DFT results

* Co₂Al₃ [P3̄m1], (112̄0) biaxial strain, ε = -2%: r2SCAN meta-GGA strain perpendicular to the (112̄0) plane 1.290 %
* delafossite ScCuO₂ [R3̄m], (112̄0) biaxial strain, ε = +4.5%: HSE06 hybrid DFT strain perpendicular to the (112̄0) plane -2.733 %
* NiAgPd₂In₂ [P3m1], (112̄0) biaxial strain, ε = +2%: r2SCAN meta-GGA strain perpendicular to the (112̄0) plane -1.880 %
* BaGe₄O₉ [P321], (112̄0) biaxial strain, ε = -0.8%: r2SCAN meta-GGA strain perpendicular to the (112̄0) plane 0.688 %